DFT results

* hexagonal Y₂MnCoO₆ in #187, (112̄0) biaxial strain, ε = +1%: r2SCAN (remark: not the ground state) DOS near E_F (about ±0.2 eV) 0.313 states/eV per atom, spin polarisation near the Fermi level -68.32 %, largest on-site spin moment 3.164 Bohr magnetons